Calculated properties

PBEsol predicts that F substituting for O (site 3 of 5) in In2GeSiO7 [Cm] (1 in 21) has an energy of substitution of 0.53 eV.

PET-OMat-S (machine-learned potential) predicts that substitutional Se on the C site in CN<sub>3</sub>Nb<sub>4</sub> [Cmm2] (1 in 4) has an energy of substitution of 2.45 eV.

PBEsol predicts that H substituting for O in CaSeO4 [I41/a] (1 in 16) has an energy of substitution of 3.17 eV.

PBEsol gives substitutional Cd on the Ga site (site 2 of 2) in Ga<sub>2</sub>InN<sub>5</sub>Sc<sub>2</sub> [R3m] (1 in 8) an energy of substitution of 2.82 eV.

PBEsol+D3(BJ) predicts that substitutional Hg on the Li site in FLi [I4/mmm] (under +0.5% of biaxial strain in the (001) plane, 1 in 16) (remark: doubtful: it includes the strain energy of another functional's geometry) has an energy of substitution of 7.42 eV.

r²SCAN predicts that substitutional Au on the Pd site in hexagonal PdTe (1 in 16) has an energy of substitution of 0.91 eV.

MACE-MPA-0 (machine-learned potential) gives substitutional Se on the Sb site in AgBa<sub>2</sub>Sb [Fm-3m] (1 in 8) an energy of substitution of -0.63 eV.

r²SCAN gives substitutional In on the Cd site (site 2 of 4) in Cd<sub>4</sub>Se<sub>3</sub>Te [P3m1] (1 in 16) an energy of substitution of 0.88 eV.

SevenNet-0 (machine-learned potential) predicts that Mn substituting for Co in WCoSi4 [P4/mmm] (1 in 4) has an energy of substitution of 0.01 eV.

r²SCAN gives Ga substituting for Sn in SnGeSiN4 [P21/m] (1 in 4) an energy of substitution of -0.28 eV.

PBE+D3(BJ) predicts that substitutional As on the Te site in Sb<sub>2</sub>Se<sub>2</sub>Te [R-3m] (1 in 7) has an energy of substitution of 0.76 eV.

PBE gives C substituting for N in zinc-blende GaN [F-43m] (1 in 16) an energy of substitution of 3.31 eV.

PBEsol predicts that substitutional Al on the Si site (site 1 of 3) in GeSi<sub>7</sub> [R3] (under -1.5% of biaxial strain in the (0001) plane ({111} on the underlying cubic axes), 1 in 28) has an energy of substitution of 0.24 eV.

PET-OMat-S (machine-learned potential) predicts that substitutional Bi on the Sn site in Ge<sub>4</sub>Si<sub>3</sub>Sn [P3m1] (1 in 4) has an energy of substitution of 0.80 eV.

PBE predicts that substitutional Te on the Sb site in AlAsGaSb [P3m1] (under -2% of biaxial strain in the (0001) plane (on the ordered crystal's own axes), 1 in 9) (remark: doubtful: it includes the strain energy of another functional's geometry) has an energy of substitution of 0.05 eV.

LDA predicts that substitutional Al on the Si site (site 2 of 4) in GeSi [Cm] (1 in 16) (remark: doubtful: it includes the strain energy of another functional's geometry) has an energy of substitution of 0.56 eV.